First-principles data

[r²SCAN+rVV10] Na3GdBr3Cl3 (R3, rhombohedral): electron density of states mass = 33 m_e, effective density of conduction states at 300 K = 4.7e+21 per cm³, distance to the next conduction band of its spin = 0.04 eV, distance to the conduction bottom of the other spin = 1.19 eV, hole mass = 3.6 m_e, hole density of states mass = 4.2 m_e
[r2SCAN] La2OSeCl2 (Pmc2_1, orthorhombic): distance to the next valence band = 0.63 eV
[r2SCAN] La2Mg4CuAg (Amm2, orthorhombic): mean Bader basin volume (La) = 28.2 Å³, mean Bader basin volume (Mg) = 14.1 Å³, mean Bader basin volume (Cu) = 39.6 Å³, mean Bader basin volume (Ag) = 42.8 Å³
[r2SCAN] Ca3Ag3Sb2As (P-62m, hexagonal): mean Bader charge (Ca) = 1.41 e, mean Bader charge (Ag) = -0.18 e, mean Bader charge (Sb) = -1.30 e, mean Bader charge (As) = -1.08 e
[r2SCAN] V3Te4 (C2/m, monoclinic): resistivity times mean free path along worst axis = 59.9 ×10⁻¹⁶ Ω m², spin polarisation of current = 84 %
[r²SCAN+U+rVV10] MgInTiCl6 (Cc): quadrupole coupling size (In) = 35.5 MHz, highest NQR line (In) = 5.91 MHz, field gradient Vzz (Ti) = 8.67 ×10²¹ V/m², field gradient's asymmetry (Ti) = 0.43, quadrupole coupling size (Ti) = 51.8 MHz, highest NQR line (Ti) = 10.9 MHz
[r2SCAN] LiAg2InCl6 (R3, rhombohedral): electrons per atom (filled shells, Ag 4d) = 9.9, band centre from the valence band top (filled shells, Ag 4d) = -1.46 eV, electrons per atom (filled shells, In 5s) = 0.8, band centre from the valence band top (filled shells, In 5s) = -7.09 eV, electrons per atom (filled shells, In 5p) = 1.4, electrons per atom (filled shells, Cl 3p) = 5.5
[r²SCAN+U] Sr2FeAlO6 (P4/mmm, tetragonal): colour CIELAB (L*) = 54, colour CIELAB (a*) = -2, colour CIELAB (b*) = -13, colour CIELAB (C*) = 13